## ordered Ge$_{0.5}$Si$_{4.5}$C in Pmm2, +2.4% uniaxial deformation along [100]
DFT-r2SCAN results
average volume per atom: 16.8 Å3/atom

## Mn$_{2}$GaSi in P4/mmm, using the Mn$_{2}$AlSi cell parameters
PET-OMat-S (machine-learned potential) results
remark: without LO-TO splitting
highest-frequency Γ mode without LO–TO splitting: 327 cm⁻¹

## Nb2TiSnS8 in P-1, +1.5% uniaxial strain along [001]
rVV10 results
calculated band-gap energy: 0.00 eV

## AlP in P4$_{2}$/mnm, +3% biaxial (100) strain at constant perpendicular cell length
r2SCAN+D3(BJ)-ATM results
min. optical phonon freq. at Γ (imag. as negative): 66.02 cm⁻¹
orientationally averaged electronic relative permittivity ε$_{r}$,∞: 7.176
static refractive index n(0) averaged over directions: 2.679
measured: unstrained AlP (zinc-blende, F-43m): electronic permittivity 7.5; unstrained AlP (zincblende, F-43m): refractive index 3 (300 K)

## NbGa in P2$_{1}$/m
DFT-PBEsol results
calculated band-gap energy: 0.00 eV

## AcCuTeO$_{6}$ in P312, +3.6% [11-20]/[0001] shear strain
DFT-HSE06 results
remark: without LO-TO splitting
highest-frequency Γ mode without LO–TO splitting: 735 cm⁻¹

## ordered Hf$_{0.5}$Zr$_{0.5}$Br$_{4}$ in P2
MACE-MPA-0+D3(BJ) (machine-learned potential) results
arithmetic mean of the Voigt and Reuss shear moduli: 7.14 GPa
modulus of elasticity (Hill average): 17.70 GPa
highest Γ-point phonon frequency of the simulation cell: 283.6 cm⁻¹
mixing energy relative to ZrBr$_{4}$ and HfBr$_{4}$ in the P2/c structure: -0.626 meV per atom
Voigt-Reuss-Hill Poisson ratio ν$_{VRH}$: 0.240

## BaHgIn$_{3}$ in I-4m2
DFT-PBEsol results
elastic constant C$_{33}$: 67.11 GPa
elastic constant C$_{44}$: 10.98 GPa
Voigt-Reuss-Hill Poisson ratio ν$_{VRH}$: 0.357
longitudinal acoustic velocity (polycrystalline average): 2.734 km/s
transverse wave speed c$_{T}$ in a polycrystalline solid: 1.290 km/s
Debye temperature (elastic): 141.4 K

## ordered Mg$_{0.2}$Zn$_{0.8}$Te in I-4m2
DFT-r2SCAN results
E$_{form}$: -0.65 eV/atom

## Zr$_{2}$Nb$_{2}$CN$_{3}$ in P4mm
HSEsol results
N(E) within ~0.2 eV of E$_{F}$: 0.277 states/eV per atom

## La2Ni2SiAs in P-6m2
SevenNet-l3i5 (machine-learned potential) results
bulk modulus K: 99 GPa

## BeZnSnPbP$_{4}$ in I-4
DFT-HSE06 results
calculated lowest direct band-gap energy E$_{dir}$: 1.068 eV
directionally averaged hole effective mass (harmonic mean): 0.191 m_e

## BeHgS$_{2}$ in Pmc2$_{1}$
DFT-HSE06 results
calculated band-gap energy: 2.12 eV

## Na$_{2}$HfO$_{3}$ in C2/c
DFT-PBEsol results
remark: doubtful: two programs disagree under PBEsol
directionally averaged hole effective mass (harmonic mean): 2.710 m_e

## Si4C3Ge in P-43m, -3% biaxial strain in the (001) plane
DFT (LDA) results
strain energy: 23.25 meV per atom
mean in-plane stress σ$_{∥}$ (positive = tensile): -10.55 GPa

## La$_{2}$Sn$_{2}$S$_{3}$OCl$_{2}$ in Pm, using the La$_{2}$Pb$_{2}$S$_{3}$OCl$_{2}$ cell parameters
DFT-r2SCAN results
remark: without LO-TO splitting
highest-frequency Γ mode without LO–TO splitting: 425 cm⁻¹